* amorphous InGaO_x (In/Ga = 2/1), O atom (bonded to 2 In and 1 Ga; 2.63 Å from the defect) at an O vacancy holding one H (charge -1; as H on metal; the missing O was bonded to 4 In; nearest metals In at 2.0 Å, In at 2.2 Å, In at 2.4 Å, In at 2.6 Å and Ga at 3.4 Å): r²SCAN (remark: not checked against measurements; a learned potential made the glass; it may ionize in a larger cell; metals trap two of the electrons, and in HSE06 such forms are almost never as stable as charge +1; includes a lasting rearrangement of the glass; without the cell's charged background, about 0.2 eV higher per unit of positive charge; with the core hole its sign may differ) O 1s binding energy shift without final-state effects, relative to the O average in the defect-free film 0.38 eV, initial-state chemical shift of the O 1s XPS binding energy from the same atom's defect-free value 0.02 eV